Simulation summary

According to DFT (LDA), orthorhombic BeBrCl in Ima2 (remark: doubtful: it includes the strain energy of another functional's geometry) has an alloy formation enthalpy from the Ibam parent compounds BeCl<sub>2</sub> and BeBr<sub>2</sub> of 1.951 meV per atom.